Calculated properties

We ran HSE on Cd on Ga's site in wurtzite GaN (P63mc) (charge 0, spin 1/2, about Cs symmetry, nucleus: Ga with 4 N at 1.94 to 1.95 Å, 3.52 Å from the atom with the most spin) (remark: the isotropic part lacks core polarization) and found that its ⁶⁹Ga A-tensor eigenvalue of least magnitude is -14.3 MHz, its middle principal value of A(⁶⁹Ga) by magnitude is -15.4 MHz and its largest-magnitude principal value of the ⁶⁹Ga hyperfine tensor is -15.5 MHz.
We ran HSE on a complex of the hydrogen interstitial and an arsenic antisite on the gallium site in zincblende GaAs (#216) (charge 0, spin 1/2, about C3v symmetry, nucleus: Ga with 4 As at 2.45 to 2.46 Å, 6.05 Å from the atom with the most spin, mean of 6 alike) (remark: this charge is never the stable one; the isotropic part lacks core polarization) and found that its ⁶⁹Ga A-tensor eigenvalue of least magnitude is 33.9 MHz, its middle principal value of A(⁶⁹Ga) by magnitude is 34.1 MHz and its largest-magnitude principal value of the ⁶⁹Ga hyperfine tensor is 37.9 MHz.
We ran HSE on a lithium dopant on a gallium site in zincblende GaP (#216) (charge -1, spin 1/2, about C3v symmetry, nucleus: Ga with 4 P at 2.36 to 2.37 Å, 4.39 Å from the atom with the most spin, mean of 3 alike) (remark: the isotropic part lacks core polarization) and found that its ⁶⁹Ga A-tensor eigenvalue of least magnitude is -13.4 MHz, its middle principal value of A(⁶⁹Ga) by magnitude is -13.8 MHz and its largest-magnitude principal value of the ⁶⁹Ga hyperfine tensor is -14.6 MHz.